First-principles data

* Mg3HgTe4 (I-42m): DD-r²SCANH with spin-orbit coupling excess of the least direct gap over the band gap by DD-r2SCANH 0.00 eV
* Tl$_{2}$Pt$_{2}$O$_{7}$ (Fd-3m): hybrid DFT (HSE06) theoretical band gap 2.00 eV
* Ba$_{4}$Nb$_{2}$O$_{9}$ (P6$_{3}$/m): hybrid DFT (HSE06) theoretical band gap 5.22 eV
* WOs$_{3}$ (P6$_{3}$/mmc), (0001) surface: r²SCAN+rVV10 surface energy 3.34 J/m²